{"formula": "MoIrGeSi", "sg": "P4mm, No. 99", "xc": "GGA-PBEsol", "resistivity at 300 K [μΩ cm]": 28.8}
{"formula": "ZrTiW", "sg": "Imma", "xc": "GGA-PBEsol", "resistivity at 300 K [μΩ cm]": 57.4}
{"formula": "Pd", "sg": "Fm-3m", "experimental value": "resistivity = 10.8 μΩ cm (bulk value)", "xc": "r²SCAN", "resistivity at 300 K [μΩ cm]": 9.6}
{"formula": "Si2CGe", "sg": "P6_3mc, No. 186", "case": "-2.25% isotropic strain within the (0001) plane", "xc": "GGA-PBEsol", "resistivity at 300 K [μΩ cm]": 36.9}
{"formula": "RuIrNiAl3", "sg": "P3m1, No. 156", "case": "lattice fixed to that of RuCoNiAl3", "xc": "GGA-PBEsol", "resistivity at 300 K [μΩ cm]": 7.3}
{"formula": "ScZn2Ge", "sg": "P4/mmm, No. 123", "xc": "r²SCAN", "resistivity at 300 K [μΩ cm]": 10.0}
{"formula": "ScPtNiGa", "sg": "P-6m2", "xc": "GGA-PBEsol", "resistivity at 300 K [μΩ cm]": 28.3}
{"formula": "LaPt4Zn", "sg": "F-43m", "xc": "GGA-PBEsol", "resistivity at 300 K [μΩ cm]": 47.3}
{"formula": "NbMoAl", "sg": "Imma, No. 74", "xc": "r²SCAN", "resistivity at 300 K [μΩ cm]": 50.4}
{"formula": "CaCu2SiAs", "sg": "I4mm, No. 107", "case": "lattice fixed to that of CaPd2SiAs", "xc": "r²SCAN", "resistivity at 300 K [μΩ cm]": 18.9}
{"formula": "Zr2NS", "sg": "P6_3/mmc, No. 194", "case": "lattice fixed to that of Zr2CS", "xc": "GGA-PBEsol", "resistivity at 300 K [μΩ cm]": 23.2}
{"formula": "VNb4N5", "sg": "P-6m2, No. 187", "xc": "GGA-PBEsol", "remark": "doubtful", "resistivity at 300 K [μΩ cm]": 32.4}
{"formula": "WCu2Al", "sg": "P4mm, No. 99", "xc": "GGA-PBEsol", "resistivity at 300 K [μΩ cm]": 14.8}
{"formula": "YAgSi", "sg": "P6_3mc, No. 186", "case": "lattice fixed to that of YAgGe", "xc": "GGA-PBEsol", "remark": "doubtful", "resistivity at 300 K [μΩ cm]": 38.0}
{"formula": "MgRh6Si4", "sg": "P-6m2", "xc": "GGA-PBEsol", "resistivity at 300 K [μΩ cm]": 23.5}
{"formula": "MgZnAl", "sg": "P-62m, No. 189", "xc": "r²SCAN", "resistivity at 300 K [μΩ cm]": 8.2}
{"formula": "Zr4PtCu", "sg": "I422, No. 97", "xc": "GGA-PBEsol", "resistivity at 300 K [μΩ cm]": 62.7}
{"formula": "W2NbB2", "sg": "P4/mbm, No. 127", "xc": "r²SCAN", "resistivity at 300 K [μΩ cm]": 29.5}
{"formula": "ZnPtAs", "sg": "F-43m, No. 216", "xc": "r²SCAN", "remark": "doubtful: two programs disagree under PBEsol", "resistivity at 300 K [μΩ cm]": 35.7}
{"formula": "Sc6Sn2N", "sg": "P-3m1, No. 164", "xc": "r²SCAN", "resistivity at 300 K [μΩ cm]": 84.8}
{"formula": "PdGeTe", "sg": "F-43m, No. 216", "xc": "r²SCAN", "resistivity at 300 K [μΩ cm]": 29.8}
{"formula": "Ba2SrNa", "sg": "F-43m, No. 216", "case": "lattice fixed to that of Ba2SrCa", "xc": "r²SCAN", "resistivity at 300 K [μΩ cm]": 132.2}
{"formula": "Sc3Ga4Si2", "sg": "P-62m, No. 189", "xc": "r²SCAN", "resistivity at 300 K [μΩ cm]": 40.7}
{"formula": "MgZr", "sg": "P4/nmm, No. 129", "xc": "GGA-PBEsol", "resistivity at 300 K [μΩ cm]": 21.5}
{"formula": "Ta2CB", "sg": "P-6m2, No. 187", "xc": "r²SCAN", "resistivity at 300 K [μΩ cm]": 15.9}
{"formula": "VW3", "sg": "Immm", "xc": "GGA-PBEsol", "resistivity at 300 K [μΩ cm]": 4.1}
{"formula": "TaWVC3", "sg": "R3", "xc": "r²SCAN", "remark": "doubtful", "resistivity at 300 K [μΩ cm]": 63.9}
{"formula": "TiPtCu2", "sg": "Cmcm, No. 63", "xc": "GGA-PBEsol", "resistivity at 300 K [μΩ cm]": 62.3}
{"formula": "HfV5C3N3", "sg": "P3m1", "xc": "GGA-PBEsol", "resistivity at 300 K [μΩ cm]": 78.6}
{"formula": "HfIrCu2", "sg": "P4/mmm, No. 123", "case": "lattice fixed to that of HfIrRh2", "xc": "r²SCAN", "resistivity at 300 K [μΩ cm]": 27.7}
{"formula": "Pt4GaSn", "sg": "P4/mmm, No. 123", "xc": "r²SCAN", "resistivity at 300 K [μΩ cm]": 5.0}
{"formula": "YZrZn2", "sg": "P4/mmm, No. 123", "xc": "GGA-PBEsol", "resistivity at 300 K [μΩ cm]": 60.9}